Calculations on a neutral V(Ti) center in rock-salt TiN (Fm-3m, no. 225) (supercell size: 32 atoms) with DFT (PBEsol) yield an average DOS within approximately ±0.4 eV of the Fermi level of 0.410 states/eV per atom.
With TPSS, we obtain for a Hf(Ti) center in orthorhombic TiSi (Cmmm, no. 65) (6.25% Hf doping) an average DOS within approximately ±0.4 eV of the Fermi level of 0.593 states/eV per atom.
Calculations on a neutral Th(Fe) center in orthorhombic ThFe2CSi (Cmcm, no. 63) (supercell size: 30 atoms) with DFT (PBEsol) yield an average DOS within approximately ±0.4 eV of the Fermi level of 0.677 states/eV per atom.
Calculations on a Nb(Ta) center (4-fold site) in alpha-Ta5Si3 (I4/mcm, no. 140) (10% Nb doping) with WC yield an average DOS within approximately ±0.4 eV of the Fermi level of 0.368 states/eV per atom.
With DFT-LDA, we obtain for monoclinic GeSi2C3 (Cm, no. 8) an average DOS within approximately ±0.4 eV of the Fermi level of 0.201 states/eV per atom.
Calculations on a Sb(As) center in trigonal GaAlNAs (P3m1, no. 156) (substitution level 1/9) with DFT (PBEsol) yield an average DOS within approximately ±0.4 eV of the Fermi level of 0.177 states/eV per atom.
Calculations on Cl substituting for Se (next to 1 Nb and 2 W) in NbWS2Se2 (Pmm2) (25% Cl) with GFN1-xTB (tight binding) yield an average DOS within approximately ±0.4 eV of the Fermi level of 0.356 states/eV per atom.
Calculations on cubic Hf3InN4 (Pm-3m, no. 221) with DFT (r2SCAN) (remark: doubtful) yield an average DOS within approximately ±0.4 eV of the Fermi level of 0.329 states/eV per atom.